SevenNet-0 (machine-learned potential) predicts that Sn3Ge4Si3 (Imm2) has a lowest optical phonon frequency at Γ (imaginary shown as negative) of 36.13 1/cm.